Q: What does r2SCAN meta-GGA give for tetragonal Ga4Co3Fe in P4/mmm (remark: doubtful)?
A: The energy of formation is -0.1 eV per atom.

Task: estimate the PBEsol+DMFT result for As substituting for Se (site 4 of 7) in Mo3VSe7Te in P3m1 (1 in 21).
Answer: largest lasting moment of a d shell in the paramagnet 0.577 μB and largest instantaneous moment of a d shell 1.875 μB

Task: estimate the r2SCAN+D3(BJ) result for a sheet of triclinic PdSe6I2 in P-1 (1L nanosheet).
Answer: mean electron mass 1.07 electron masses

Task: estimate the WC result for the cubic In3Yb (111) surface in Pm-3m (film thickness 5.3 Å) (remark: doubtful: it includes the strain energy of another functional's geometry).
Answer: surface energy 0.7 J/m²

Task: estimate the GAM result for the monoclinic Zn5S2SeTe2 (010) surface in Cm (film thickness 4.0 Å).
Answer: electron affinity 3.1 eV

Q: What does GGA-PBEsol give for the tetragonal RuMnScSi2 (100) surface in I-4m2 (film thickness 5.8 Å)?
A: The work function is 4.4 eV.

In experiments on bulk Au3Cu (ordered L1_2, Pm-3m), the band gap is 0 eV (metallic, no gap).
Task: estimate the HSE06 hybrid DFT result for the (311) surface of Au3Cu in Pm-3m (3.6 Å film).
Answer: calculated band gap 0.0 eV

Task: estimate the r2SCAN meta-GGA result for the orthorhombic Cr3V (010) surface in Cmcm (film thickness 8.0 Å).
Answer: density of states within about 0.2 eV of the Fermi level 0.866 states/eV per atom

Q: What does GGA-PBEsol give for the V(Ba)⁰ defect in double perovskite WCdBa2O6 (30-atom cell, chemical potentials of the pure elements)?
A: The defect formation energy is 8.9 eV.

Task: estimate the DFT-LDA result for the H(i)⁰ defect in monoclinic Sn2Se3 (tin sesquiselenide) in Cc (30-atom simulation cell).
Answer: calculated widest gap near the Fermi level 0.671 eV and calculated gap between filled and empty levels 0.000 eV

Task: estimate the r2SCAN meta-GGA result for trigonal MoW2SiC4 in P3m1.
Answer: density of states within about 0.2 eV of the Fermi level 0.456 states/eV per atom

Task: estimate the r2SCAN meta-GGA result for the 9R metallic lithium (0001) surface in R-3m (film thickness 22.3 Å).
Answer: mean distance to the nearest neighbour 3.022 Å, distance between the film's outermost nuclei 19.99 Å and shortest distance between two atoms 2.960 Å